DFT results

HSE06 hybrid DFT gives Y on Pb's site in tetragonal PbTiO3 [P4mm] (remark: the host's gap is unsure; this method missed its lab check) a transition level below conduction band (+1/0) of 0.27 eV.

HSE06 hybrid DFT predicts that an O vacancy in amorphous Ga-Zn oxide (Ga:Zn = 2:1) (mean over 9 sites with 3 Ga around the O site) (remark: a learned potential made the glass; not checked against measurements; the RPA puts such levels lower in energy) has a transition level below conduction band (+2/0, after any downhill hop at each charge) of 0.28 eV.

HSE06 hybrid DFT predicts that O<sub>2</sub> as a molecular interstitial in an amorphous oxide with cation composition In:Zn = 1:5 (at a site beside a void where it rests at charge 0 as a triplet O2 molecule, with O bonded to Zn at 2.33 Å, Zn at 2.38 Å, Zn at 2.41 Å, and O bonded to Zn at 2.23 Å, Zn at 2.45 Å) (remark: a learned potential made the glass; not checked against measurements, and a related check on crystals missed; one site in one model) has a transition level below conduction band (-1/-2) of 0.20 eV.

HSE06 (relaxed in HSE06) predicts that a substitutional chlorine impurity (Cl_O) in amorphous In-Ga-Zn-O of composition In:Ga:Zn = 1:1:2 (at an O site originally bonded to Zn at 1.94 Å, Zn at 2.00 Å, In at 2.12 Å, Ga at 2.14 Å) (remark: a learned potential made the glass; not checked against measurements; one site in one model; one of its charges may have a lower form; includes a lasting rearrangement of the glass) has a transition level below conduction band (+1/-1) of -0.88 eV.

HSE06 hybrid DFT gives oxygen vacancy in amorphous In–Si–O (In:Si = 5:1) (mean over sites) (remark: a learned potential made the glass; not checked against measurements; the RPA puts such levels lower in energy; leaves out sites that trap nothing, so probably too deep for the whole film; some of its traps are shallow in r2SCAN, and may ionise in a larger cell) a transition level below conduction band (+2/0) of -0.56 eV, a transition level below conduction band (+2/0, after any downhill hop at each charge) of -0.75 eV and a transition level below conduction band (+2/0, with both charges kept at one site) of -0.41 eV.

HSE06 (relaxed in HSE06) gives an O vacancy in amorphous In-Ga-Zn oxide (In:Ga:Zn = 3:2:1) (174-atom sample no. 6) (remark: a learned potential made the glass; not checked against measurements; the RPA puts such levels lower in energy) a transition level below conduction band (+2/0, between each charge's most stable site) of -0.41 eV.

HSE06 hybrid DFT predicts that Ga on Bi's site in Aurivillius-phase SrBi2Ta2O9 [Cmc21] (remark: a charge may not be stable; a lower state may be missing; the host's gap is unsure) has a transition level below conduction band (0/-2) of 0.13 eV.

HSE06 hybrid DFT predicts that interstitial O in amorphous InGaZnO4 (cooled at 270 K/ps) (at a site where it rests at charge 0 as a peroxide ion, with O bonded to Ga at 1.84 Å, Zn at 2.01 Å, and O bonded to In at 2.13 Å) (remark: a learned potential made the glass; not checked against measurements, and a related check on crystals missed; the RPA puts such levels lower in energy; one site in one model) has a transition level below conduction band (0/-2) of 1.13 eV.